Calculated properties

Compound, Space group, Case, Functional, Remark, Result
amorphous indium gallium zinc oxide with an atomic ratio of In:Ga:Zn = 5:1:6, -, "H atom (of a hydroxyl; nearest O at 0.974 and 2.02 Å; its O has In at 2.23 Å (which has 6 O), In at 2.30 Å (6 O), In at 2.48 Å (6 O)) at interstitial H (charge +1; as a hydroxyl; nearest metals In at 2.6 Å, Zn at 2.7 Å, In at 2.8 Å, In at 2.8 Å and Ga at 2.9 Å)", r²SCAN, "such values missed their lab check, which had only other elements; a learned potential made the glass", ²H quadrupole coupling constant C_Q 0.272 MHz; quadrupolar asymmetry 0.02
"Co/Ge(100)-p(2×2) (single adatom, clean surface with buckled dimers)", -, surface reactions not excluded, rev-vdW-DF2, "the same calculation in r2SCAN+rVV10 missed its lab check; may include a change of the surface itself; an atom lies within the surface; it reacts with the surface, and a lower structure may well be missing", "adatom adsorption energy vs. free atom, sign chosen so that positive means bound 4.84 eV"
amorphous indium gallium zinc oxide with an atomic ratio of In:Ga:Zn = 1:1:2, -, "O atom (neighbours Ga at 1.87 Å (which has 4 O), Zn at 2.06 Å (5 O), In at 2.08 Å (5 O), Zn at 2.31 Å (5 O)), pristine, quenched model 8, 1 eV broadening, energies calibrated against the measured ZnO peak", LAK with a full core hole on r2SCAN geometries, such values missed their lab check; a learned potential made the glass, leading-edge position of the O K-edge XAS at σ_abs = 0.25 Mb 531.66 eV; center of mass of the O K-edge XAS spectrum between 528 and 548 eV 538.40 eV; position of the 1st of 3 absorption peaks at the O K edge 533.0 eV; absorption peak position E_peak at the O K edge (peak 2 of 3) 536.8 eV; photon energy at the 3rd of 3 O K-edge absorption maxima 545.9 eV
wurtzite AlN, P63mc, "Sc on Al's site next to interstitial H, net spin 1 μB at charge 0 and 0 μB at charge -1", DD-r2SCAN + one-dimensional multiphonon theory with HSE06 coupling, "one charge is never the lowest (negative U); other routes probably dominate; such values missed their lab check badly, and real capture can be far faster", "direct multiphonon-emission cross section for valence-band hole capture at 300 K, q = -1 1.5e-19 cm²"
luzonite-type Ga3AlAs4, -, "substitutional vanadium impurity at the Al site, ordered alloy", r2SCAN with HSE06 band edges, this method missed its lab check, q_max (stable charge states) 0.00 e; lower limit of the stable charge states -1 e
gaseous RhMe2, -, name: dimethylrhodium, binary-encounter-Bethe (BEB) theory on G0W0 levels//ωB97X-D3(BJ), not checked against measurements, "σ_ion (total, electron impact, 10 eV) 0.648 Å²; σ_ion (total, electron impact, 12 eV) 1.75 Å²; σ_ion (total, electron impact, 15 eV) 3.71 Å²; σ_ion (total, electron impact, 20 eV) 6.99 Å²; σ_ion (total, electron impact, 30 eV) 11.2 Å²; σ_ion (total, electron impact, 50 eV) 14.2 Å²"
near-interface Si-O bond in nitrided SiO2 on Si(001), -, "0.9 Å into the amorphous SiO2 from interface 1, total charge 0, reaction: among the atoms of Si-O + HF, a step that breaks F-H and forms Si-F and O-H", RPBE, one path at one site in one model; not checked against measurements, formation energy of the initial state from the neutral site and gas-phase HF 0.05 eV; ΔE_FS vs. neutral site + HF(g) 1.31 eV
cubic Y2O3, -, "defect pair of a substitutional Si impurity at the Y site and an O vacancy, charge +2, spin 1/2, on the Y site with 6 O at a mean 2.28 Å, about C1 symmetry, nucleus: O with 4 Y at 2.19 to 2.34 Å, 2.19 Å from the atom with the most spin", HSE, -, isotropic ¹⁷O HFCC -19.7 MHz; ¹⁷O dipolar hyperfine coupling T (A∥ = a_iso + 2T) -4.60 MHz; atomic spin population (Voronoi partitioning) 0.072 electrons; s contribution to the site's PAW-sphere spin magnetisation 0.002 electrons; p-orbital spin population in the atom's PAW sphere 0.020 electrons
wurtzite GaN, -, "defect pair of a substitutional Fe impurity at the Ga site and a substitutional Sn impurity at the Ga site, charge +1, spin 5/2, about Cs symmetry, nucleus: Fe with 4 N at 1.95 to 1.99 Å, part of the defect and with the most spin", HSE, "transition-metal guests' couplings missed their lab check; the orbital term is left out, and may be large", "⁵⁷Fe hyperfine coupling constant A_1 (principal values A_1, A_2, A_3 in order of increasing magnitude) -15.1 MHz; intermediate-magnitude eigenvalue of the iron-57 hyperfine A-tensor -15.2 MHz; largest-magnitude principal value of the ⁵⁷Fe hyperfine tensor -15.3 MHz; core polarisation contribution to the ⁵⁷Fe Fermi contact coupling -27.3 MHz"
EtOH adsorbed on bare amorphous Al2O3, -, "not dissociated, surface concentration 0.90E14 cm-2", r2SCAN+rVV10, "one small patch, and a learned potential made the glass; at best metastable, as a reacted form is lower in r2SCAN+rVV10", net Bader charge of the adsorbate 0.00 e; ΔE_vac on adsorption -1.07 eV
wurtzite AlN(0001) film sandwiched between two W(110) electrodes under short-circuit boundary conditions, -, "8 cation planes thick, bcc W strained to fit the film, abrupt single-domain model, polarized from bottom to top, with one N vacancy in the layer of cation plane 2 from the bottom, one per 42 Å², neutral cell, planes counted from the interface that the polarization points away from", r2SCAN+rVV10, not checked against measurements, "local band energy relative to E_F in cation plane 7, with the defect minus without -0.07 eV; local band energy relative to E_F in cation plane 8, with the defect minus without -0.03 eV"
(0001)-oriented wurtzite-type AlN between Ru(0001) electrodes at zero bias, -, "8 cation planes thick, hcp Ru strained to fit the film, abrupt single-domain model, with 1/3 H added for each outermost cation at its top interface, at the top electrode", r2SCAN+rVV10, this method missed its lab check; sensitive to the k-mesh; includes any change in the interface's bonding, n-type SBH difference between polarization states (away from minus toward the electrode) 0.00 eV; effective screening length 0.000 Å